Simulation summary

Crystal; Case; Functional; Remark; Result
H_i in a-InGaZnO4 (quench rate 3 K/ps); Fermi level at the conduction band edge, relative to ½H2; HSE; "a learned potential made the glass; not checked against measurements"; "standard deviation across samples of the minimum formation energy over all sites, charge +1 0.15 eV; standard deviation σ over samples of the formation energy E_f(q = -1) at each sample's most stable site, with q = -1 limited to hydride geometries 0.13 eV"
near-interface regular Zn–O bond, a-Al2O3 on a-InGa3Zn2O8; 1.6 Å into the amorphous InGa3Zn2O8 from interface 1, total charge 0, reaction: Zn-O + H2O → Zn-OH + H-O; HISS; "one path at one site in one model; the bonds that change differ from those named; not checked against measurements"; "forward reaction barrier 0.96 eV; reverse activation energy 0.58 eV; energy of the final state relative to the initial state 0.38 eV"
Si(100)-(2×1) with one OH and one H coadsorbed on each dimer in a non-alternating arrangement along the row; "surface Si atom (bonded to H and 2 Si, and to C of the adsorbate; 1.4 Å below the adsorbate-free surface's top heavy atom) beside reacted C2H4 (inserted into a surface Si-Si bond), adsorbed at an areal density of 0.85/nm²"; r2SCAN+rVV10; other products may be lower; "internuclear distance of the silicon-hydrogen bond 1.50 Å; shortest Si–Si bond 2.35 Å; largest bonded Si–Si distance 2.36 Å; d(Si–C_ads) 1.90 Å"
polar Pca2₁ Hf0.5Zr0.5O2 containing Ga on 6.25% of cation sites together with compensating O-site vacancies on 1.56% of O sites; lattice-matched to the polar phase's (111) plane under -1% biaxial strain, own minimum-energy orientation, cation disorder from a single Hf15Zr15Ga2O63 SQS; GGA-PBEsol; not checked against measurements; calculated band gap (counting any defect levels) 3.63 eV
the reaction TaNF3* → TaF3* + N* on N-terminated ε-TaN(10-11); -; RPBE//rev-vdW-DF2; -; E_a from the adsorbed reactant 3.84 eV
aqueous conversion of [Sc(C2O4)(H2O)5]⁺ (capped trigonal prismatic, singlet, ligand bound by 2 carboxyl O) to [Sc(C2O4)(H2O)6]⁺ (square antiprismatic, singlet, ligand bound by 2 carboxyl O); "balanced by liquid water; ligand, in any protonation state: oxalate"; r2SCAN-D4/SMD//B3LYP-D4 with no outer waters; not checked against measurements; standard-state Gibbs free energy change (25 °C) 8.8 kJ mol⁻¹
an isolated pair of neutral P and Sb atoms; lowest electronic state found, head-on collision, by centre-of-mass energy; scalar-relativistic MP2; not checked against measurements; "r_min at 1 eV 1.758 Å; r_min at 3 eV 1.695 Å; r_min at 10 eV 1.554 Å; r_min at 30 eV 1.345 Å; r_min at 100 eV 1.053 Å; r_min at 300 eV 0.806 Å"
fourth intermediate in the aqueous cleavage of the Si-N bond of Si(NH2)F2-N(SiH3)2 (a cluster model of silicon nitride) by water (helped by H3PO4); "3 further explicit waters, etchant at 1 mol/L, associative path; at this point: adduct"; B3LYP-D4/C-PCM; -; "Si–N distance to the leaving group 1.729 Å; new Si–O bond length 1.680 Å; ∠(new ligand–central atom–leaving group) 126 °"
clean Cu(111); "reaction Ru(tmm)(CO)3 → Ru(tmm)(CO)2* + CO* (Ru(tmm)(CO)3 = tricarbonyl(trimethylenemethane)ruthenium) at a full inhibitor layer of diethyl sulfide (bound by Et2S → C4H9S* + ½ H2; 2.7 per nm²), supercell area of 1.48 nm²"; r2SCAN+rVV10; "not checked against measurements; the inhibitors move aside, over an unknown barrier; the top may be a constrained point on the way into the layer"; "transition-state energy referenced to the reactants at infinite separation 0.47 eV; activation barrier from the adsorbed state 0.87 eV; ΔE_TS, inhibited minus uninhibited surface, each at its best site 1.23 eV"
non-crystalline Al2SiO5; one H2 molecule, at the migration bottleneck of one glass model, inside a ring with 3 Al, 3 Si and 6 O members, centred 1.82 Å from the nearest atom before gas insertion, tightest contact 2.24 Å from guest H to host O; rev-vdW-DF2 on r2SCAN+rVV10 geometries; "not checked against measurements; a learned potential made the glass; bonds of the glass change"; "overall permeation barrier along the optimal minimum-energy path (MEP) through the glass, referenced to the isolated gas species 1.17 eV; E_TS − E_min for diffusion (TS: highest point of the easiest path through the glass, min: lowest-energy site) 1.33 eV"
the reaction ring-C6* → chain-C6* on Si-terminated tetragonal MoSi2(112); chain-C6: a chain of bare carbon atoms, ring-C6: a ring of bare carbon atoms; r2SCAN+rVV10//rev-vdW-DF2; "not checked against measurements; a pose that displaces a surface atom is lower"; reaction energy with each species adsorbed separately -2.27 eV
a 3-atom Cu cluster on Ir(111); unreacted with the surface; r2SCAN+rVV10; this method missed its lab check; energy of the heaped or upright form less the flat-lying form 1.54 eV
surface reaction SiH4(ads) → SiH3(ads) + H(ads) on Ni/Si-terminated NiSi(111) with 2.6 Si adatoms per nm²; A = 1.16 nm²; rev-vdW-DF2; this method missed its lab check on clean surfaces' barriers; "E_a from the adsorbed reactant 0.29 eV; reverse activation energy relative to the separately adsorbed products 1.03 eV; transition-state level on the energy profile, with the gas-phase reactant as zero 0.06 eV"
isolated slab with 8 metal-atom layers built from bulk ferroelectric Pca21 ZrO2 in the (011) orientation; polarization along c, 2 F⁻ adsorbed on the positive surface and 2 O replaced by F on the negative surface per 38 Å² cell; r2SCAN+rVV10; "not checked against measurements; it may have no barrier to the lower form; only metastable"; "effective coordination number in cation layer 1, counted from the positively polarized surface 5.5; effective coordination number in cation layer 2, counted from the positively polarized surface 6.7; effective coordination number in cation layer 3, counted from the positively polarized surface 6.6; effective coordination number in cation layer 4, counted from the positively polarized surface 6.9; effective coordination number in cation layer 5, counted from the positively polarized surface 6.9; effective coordination number in cation layer 6, counted from the positively polarized surface 6.7"
corundum (alumina); Ge_{Al}–H_{i} complex, charge 0, C3 symmetry, local vibrational mode: the highest of 2, mainly a stretch of Ge-H; HSE06 at r2SCAN's lattice; -; harmonic vibrational wavenumber 2371 cm^-1
free pair of neutral aluminum and manganese atoms; lowest state found, referenced to the free atoms; scalar-relativistic LDA; not checked against measurements; "interatomic potential energy U(r) at r = 0.45 Å 901.7 eV; interatomic potential energy U(r) at r = 0.5 Å 663.6 eV; interatomic potential energy U(r) at r = 0.6 Å 386.0 eV; interatomic potential energy U(r) at r = 0.7 Å 241.8 eV; interatomic potential energy U(r) at r = 0.8 Å 153.7 eV; interatomic potential energy U(r) at r = 0.9 Å 95.10 eV"